VMnAlB2 (Amm2, No. 38); r²SCAN + spin-orbit coupling; orbital moment per Mn atom (M ∥ a) 0.019 Bohr magnetons; orbital contribution to the V magnetic moment with spins oriented along [0 1 −0.18] -0.008 Bohr magnetons; orbital contribution to the Mn magnetic moment with spins oriented along [0 1 −0.18] 0.017 Bohr magnetons